| Crystal | Symmetry | Theory | Magnitude of CQ(Ga) [MHz] | Position of the highest-frequency peak in the gallium NQR spectrum [MHz] |
|---|---|---|---|---|
| TiNi₄Ga | C2/m, monoclinic | DFT (r2SCAN) | 10.8 | 5.49 |